Nb1 W3 (space group Fm-3m), (331) surface plane by r²SCAN+rVV10 → work function 4.41 eV